[PBE+U] Sr₅V₂BiO₁₀ in Cm: a-axis lattice constant = 7.822 Å, b lattice parameter = 7.773 Å, length of lattice vector c = 9.749 Å, conventional unit cell angle β = 113.6 °